crystal  space group  case  theory  remark  result
FrAlGe  P4/nmm  (101) surface, 7.9 Å film  HSE06  -  calculated band gap 0.00 eV
SnGeTe2  Cm  (010) surface, 6.4 Å film  HSE06  -  electron affinity 4.14 eV
Ti3Rh  Cmcm  (001) surface, 17.5 Å film  r2SCAN+SOC  -  density of states within about 0.2 eV of the Fermi level 0.990 states/eV per atom
monoclinic Ba3Ga2GeSi  C2/c, no. 15  -  PBEsol  -  volume 30.0 Å³/atom
tetragonal MgCeSn2  I-42m, no. 121  (101) surface plane, t_film = 13.5 Å  PBEsol  -  work function 3.90 eV
NbMoNi2Al4  P-4m2  neutral Al-on-Ni antisite, 32-atom cell  r2SCAN+rVV10  -  density of states within about 0.4 eV of the Fermi level 0.741 states/eV per atom
rhombohedral SrCu3  R-3m, no. 166  (11-20) surface plane, t_film = 8.3 Å  N12-SX  -  calculated band gap 0.00 eV
Mo4S5Se2Te  -  neutral selenium-site vacancy (site 2 of 2) in a sheet, 36-atom simulation cell  SOGGA  doubtful  electron affinity 4.29 eV
Ti3MoSi4  Cmc21  -  r2SCAN  -  lattice constant a 7.325 Å; lattice constant b 9.890 Å; lattice constant c 6.395 Å
monoclinic PdAl3  P2_1/m, no. 11  -  PBEsol  -  density of states within about 0.4 eV of the Fermi level 0.277 states/eV per atom
tetragonal Ti5Se4  I4/m, no. 87  titanium-site tungsten (7-fold site), sublattice concentration 1/15  PBEsol+DMFT  -  largest lasting moment of a d shell in the paramagnet 0.216 μB; largest instantaneous moment of a d shell 1.650 μB
Sc3Ru3BP2  P-62m  (10-10) surface, 5.6 Å film  r2SCAN  -  density of states within about 0.2 eV of the Fermi level 0.599 states/eV per atom
tetragonal La4Ni5PtMn2Si8  I-42m, no. 121  -  N12  doubtful: it includes the strain energy of another functional's geometry  energy of mixing from La2Ni3MnSi4 and La2Pt3MnSi4 in the P-4m2 structure -13.98 meV/atom
cubic ScPtPdIn  F-43m, no. 216  -  HISS+SOC  -  calculated band gap 0.00 eV
tetragonal Ti3SnC  P4/mbm, no. 127  -  LDA  -  calculated band gap 0.00 eV
tetragonal Fe4Co5  I4/mmm, no. 139  iron-site aluminum, sublattice concentration 1/12  PBEsol  -  density of states within about 0.4 eV of the Fermi level 0.924 states/eV per atom; spin polarisation near the Fermi level -58.12 %; net spin moment of the cell 52.78 μB; largest spin moment on one atom 2.597 μB
Cs4RhO4  I4/m  (100) surface, 4.3 Å film  r2SCAN+D3(BJ)  not the ground state  electron affinity 1.05 eV
orthorhombic Mg4NiZn  Fmmm, no. 69  magnesium-site cadmium (site 2 of 2), sublattice concentration 1/16  HSE06  -  density of states within about 0.4 eV of the Fermi level 0.324 states/eV per atom
monoclinic W2Ni3IrCo2  Pm, no. 6  -  RPA@r2SCAN  doubtful: it includes the strain energy of another functional's geometry  energy of mixing from WIr2Co and WNi2Co in the Ama2 structure 1.758 meV/atom
monoclinic Tl4SiS4  Cc, no. 9  thallium-site mercury (site 1 of 4), sublattice concentration 1/16  PBEsol  doubtful  substitution energy 1.16 eV
tetragonal AlB2P2As  I-4m2, no. 119  (100) surface plane, t_film = 5.2 Å  r2SCAN  doubtful: the cell's symmetry or starting geometry may have kept it from a lower structure  surface energy 1.29 J/m2
monoclinic Mo3VS6Se2  Cm, no. 8  neutral selenium-site vacancy (site 2 of 2), 24-atom simulation cell  HSE06+D3(BJ)  -  density of states within about 0.4 eV of the Fermi level 0.202 states/eV per atom
SrCO3  P21/m  -  r2SCAN  -  calculated smallest direct gap 5.322 eV
tetragonal CaRhGa3  I4mm, no. 107  (100) surface plane, t_film = 12.6 Å  r2SCAN  doubtful: the cell's symmetry or starting geometry may have kept it from a lower structure  distance between the film's outermost nuclei 12.24 Å